First-principles data

wolframite-type GaTaO4, +1% biaxial strain in the (001) plane
functional: r²SCAN
conduction-band effective mass: 0.92 m0

TiPtGa (P63/mmc)
functional: r²SCAN
enthalpy of formation: -0.90 eV/atom